Computed values

CdI2-type hafnium(IV) sulfide, Li at the Hf position, 1 in every 9 substituted by DFT (PBEsol) (remark: doubtful: the moment doesn't fit the electron count, so bands are partly filled on this k-mesh) -> net spin moment of the cell 1.339 μB, largest spin moment on one atom 0.178 μB
Mg2Zn3SSe4 (R3m), neutral Mg vacancy (site 2 of 2), 40-atom cell by r2SCAN+D3(BJ) (remark: doubtful: the moment doesn't fit the electron count, so bands are partly filled on this k-mesh) -> net spin moment of the cell 1.669 μB, largest spin moment on one atom 0.300 μB
orthorhombic MgGeN2 (Pna21), Si substituting for N (site 2 of 2), 1 in 16 by r2SCAN meta-GGA -> net spin moment of the cell 1 μB, largest spin moment on one atom 0.280 μB
SrBi2O6 (P-31m, no. 162), Co at the Bi position, 1 in every 6 substituted by DFT (PBEsol) -> net spin moment of the cell 2 μB, largest spin moment on one atom 1.181 μB
W5CrN6 (P3m1), neutral W vacancy (site 5 of 5), 48-atom cell by r2SCAN meta-GGA (remark: doubtful) -> net spin moment of the cell 7.484 μB
hexagonal perovskite barium nickel trioxide, Sc at the Ni position, 1 in every 6 substituted by LDA+U (remark: doubtful) -> net spin moment of the cell 0.461 μB, largest spin moment on one atom 0.031 μB
aluminum orthovanadate (F-43m, no. 216), Ge at the Al position, 25% Ge doping by PBEsol+U -> net spin moment of the cell 1 μB, largest spin moment on one atom 0.220 μB
CuGaW2O8 (C2/c, no. 15), Zn at the Ga position, 1 in every 4 substituted by r2SCAN+D3(BJ)-ATM -> net spin moment of the cell 1 μB, largest spin moment on one atom 0.275 μB
Li2In2STe3 (C2, no. 5), Sb at the Te position (site 1 of 2), 1 in every 12 substituted by WC -> net spin moment of the cell 1 μB, largest spin moment on one atom 0.585 μB
UNi4In (F-43m), Pb substituting for In, 1 in 4 by DFT-LDA (remark: doubtful) -> net spin moment of the cell 0.854 μB
Zr3GeO8 (I-42m, no. 121), Cd at the Ge position, 1 in every 4 substituted by TASK -> net spin moment of the cell 2.001 μB, largest spin moment on one atom 0.248 μB
Li5HF4 (R-3m, no. 166), Zn at the Li position (site 2 of 3), 1 in every 20 substituted by N12 (remark: doubtful) -> net spin moment of the cell 0.125 μB, largest spin moment on one atom 0.030 μB
KCuTe (P63/mmc, no. 194), Cd at the Cu position, 1 in every 8 substituted by r2SCAN+rVV10 (remark: doubtful: the moment doesn't fit the electron count, so bands are partly filled on this k-mesh) -> net spin moment of the cell 0.667 μB, largest spin moment on one atom 0.097 μB
Ba2ScAuO6 (Fm-3m, no. 225), F at the O position, 1 in every 24 substituted by DFT (PBEsol) (remark: doubtful) -> net spin moment of the cell 0.333 μB, largest spin moment on one atom 0.130 μB
AlB2N3 (P63mc, no. 186), Zn at the Al position, 12.5% Zn doping by DFT-LDA (remark: doubtful) -> net spin moment of the cell 0.104 μB, largest spin moment on one atom 0.020 μB
Li2AgMnCl6 (P1), neutral Cl vacancy (site 3 of 6), 30-atom cell by DFT (PBEsol) -> net spin moment of the cell 13 μB, largest spin moment on one atom 4.148 μB
Lu4Zr3O12 (P-1, no. 2), neutral Zr-on-Lu antisite defect (site 1 of 2), 38-site supercell by r2SCAN+D3(BJ)-ATM -> net spin moment of the cell 1 μB, largest spin moment on one atom 0.263 μB
AgCd2GaS4 (Pmn21), Pb substituting for Ga, 1 in 4 by optB86b-vdW -> net spin moment of the cell 0.924 μB, largest spin moment on one atom 0.119 μB
BaCdS2 (Pnma, no. 62), Tl at the Cd position, 1 in every 8 substituted by N12 (remark: doubtful) -> net spin moment of the cell 0.330 μB, largest spin moment on one atom 0.065 μB
HgGeF6 (R-3, no. 148), Ag at the Hg position, 1 in every 4 substituted by r2SCAN meta-GGA -> net spin moment of the cell 1 μB, largest spin moment on one atom 0.636 μB
NiVO4 (Imma), W substituting for V, 1 in 6 by EV93 -> net spin moment of the cell 6.928 μB, largest spin moment on one atom 1.033 μB
monoclinic digallium trisulfide, Pb at the Ga position (site 2 of 2), 1 in every 12 substituted by DFT-LDA -> net spin moment of the cell 0.995 μB, largest spin moment on one atom 0.311 μB
BaVSnF6 (P1, no. 1), neutral Sn self-interstitial, 27-site supercell by DFT (PBEsol) -> net spin moment of the cell 9 μB, largest spin moment on one atom 2.104 μB
Tl6SI4 (P4/mnc), Cd substituting for Tl (site 1 of 2), 1 in 24 by DFT (PBEsol) (remark: doubtful: the moment doesn't fit the electron count, so bands are partly filled on this k-mesh) -> net spin moment of the cell 0.500 μB, largest spin moment on one atom 0.107 μB
disodium hexatitanate (C2/m, no. 12), neutral O vacancy (site 1 of 7), 42-site supercell by r2SCAN meta-GGA -> net spin moment of the cell 2 μB, largest spin moment on one atom 0.471 μB
MgVO3 (Cmcm, no. 63), P at the Mg position, 1 in every 6 substituted by DFT (PBEsol) -> net spin moment of the cell 7 μB, largest spin moment on one atom 1.534 μB
chromium difluoride dioxide (P21/c, no. 14), vanadium at the Cr position, 1 in every 8 substituted by rVV10 -> net spin moment of the cell 1 μB, largest spin moment on one atom 0.487 μB
W3MoS2Se6 (Cm, no. 8), Nb at the W position (next to 6 Se), 1 in every 6 substituted by rVV10 (remark: doubtful) -> net spin moment of the cell 0.179 μB, largest spin moment on one atom 0.042 μB
cotunnite hafnium dioxide, Mg at the Hf position, 1 in every 8 substituted by r2SCAN+rVV10 -> net spin moment of the cell 2 μB, largest spin moment on one atom 0.549 μB
copper trifluoride (P6322, no. 182), neutral interstitial O, 24-site supercell by MVS (remark: doubtful: the moment doesn't fit the electron count, so bands are partly filled on this k-mesh) -> net spin moment of the cell 0.551 μB, largest spin moment on one atom 0.112 μB
OsTlCl6 (R-3m, no. 166), neutral Cl-on-Os antisite defect, 32-site supercell by BLYP -> net spin moment of the cell 3 μB, largest spin moment on one atom 1.730 μB
In3NP2 (P3m1, no. 156), neutral In vacancy (next to 1 N), 24-atom supercell under +0.8% (0001) biaxial strain ({111} of the parent cubic lattice) by DFT-LDA -> net spin moment of the cell 1.017 μB, largest spin moment on one atom 0.800 μB